DFT results

With PBEsol ΔSCF on r²SCAN geometries, we obtain for a Ga_Sn-V_O pair in rutile SnO₂ (P4₂/mnm, No. 136) (charge +1, atom: Sn with 5 O at 1.97 to 2.04 Å, 2.3 Å from the defect) (remark: such values missed their lab check, which had only other elements) a Sn 3d core-level shift (CLS) referenced to the ideal bulk crystal of 0.82 eV.
With r²SCAN ΔSCF, we obtain for a Sn_Si-Te_Si pair in Si (charge +2, atom: Sn with 3 Si at 2.52 Å and 1 Te at 2.83 Å, part of the defect) (remark: such values missed their lab check, which had only other elements; one k-point can split like atoms by about 0.3 eV) a Sn 3d core-level shift with respect to Sn_Si in the 0 charge state of 1.19 eV, an initial-state component of the Sn 3d XPS chemical shift, referenced to tin substituting for silicon in the 0 charge state of 1.18 eV and a final-state contribution to the Sn 3d core-level shift relative to Sn on the Si site in charge state 0 of 0.01 eV.
With r²SCAN ΔSCF, we obtain for F on O's site next to Sn on Hf's site in monoclinic HfO2 (P21/c) (charge +1, on the O site with 3 Hf at 2.04 to 2.14 Å, atom: Sn with 6 O at 2.03 to 2.26 Å and 1 F at 2.35 Å, part of the defect) (remark: such values missed their lab check, which had only other elements) a Sn 3d core-level shift with respect to Sn_Hf in the 0 charge state of 0.50 eV, an initial-state component of the Sn 3d XPS chemical shift, referenced to tin substituting for hafnium in the 0 charge state of 0.48 eV and a final-state contribution to the Sn 3d core-level shift relative to Sn on the Hf site in charge state 0 of 0.02 eV.
With HSE06 ΔSCF on r²SCAN geometries, we obtain for a Mg_Zn-Sn_Ga pair in InGaZnO₄ (indium gallium zinc oxide) (P2/m, No. 10) (Ga and Zn ordered in rows, charge +1, atom: Sn with 5 O at 1.97 to 2.12 Å, part of the defect) (remark: such values missed their lab check, which had only other elements) a Sn 3d core-level shift with respect to Sn_Ga in the +1 charge state of 0.00 eV.